DFT results

Q: What does MS2 give for an isolated sheet of trigonal HfSeTe (space group P3m1, #156) (2 layers)?
A: The WF is 4.96 eV.